Within LDA, Ca₃Ag₂Al₉ (C2/m) is found to have a density of states within about 0.4 eV of the Fermi energy of 0.276 states/eV per atom.
La₅GeSi₂ (Fmmm) was studied in PBEsol, where its density of states within about 0.4 eV of the Fermi energy equals 0.990 states/eV per atom.